{"compound": "Cd2Zn3S5", "space_group": "Cm", "system": "(010) surface, 5.8 Å film", "method": "HISS", "VBM depth below vacuum [eV]": 6.93}
{"compound": "CuNO3", "space_group": "R-3c", "system": "Si substituting for N, 1 in 8", "method": "PBEsol", "total magnetic moment per cell [μB]": 0.996, "largest atomic spin magnetic moment [μB]": 0.133}